First-principles data

* 3C-carborundum (space group No. 216), nickel replacing silicon (Ni_Si), net charge +2 e: r2SCAN + T-matrix (remark: not checked against measurements; the defect's scattering is probably a little low; a weak resonance can come from the cell's size) resonance frequency for phonon scattering 6.2 THz